Calculated properties

compound; case; functional; average N–Si bond length (2 bonds of the defect N, 64-site supercell, single k-point) [Å]
c-Si; Ge substitutional paired with interstitial N, C1-symmetric defect with net charge -1; HSE06 at r²SCAN's lattice; 1.643